Calculated properties

RbLi2BiBr3Cl3 (P1), +1% biaxial strain in the (100) plane, other dimensions held by r2SCAN meta-GGA -> energy relative to the unstrained cell 0.596 meV/atom, mean in-plane stress, positive in tension 0.287 GPa
SnGe₃SeTe₃ (Pm, no. 6), biaxial ε∥ = -1.5%, (001) plane by r²SCAN+rVV10+SOC -> energy relative to the unstrained cell 3.109 meV/atom, mean in-plane stress, positive in tension -1.200 GPa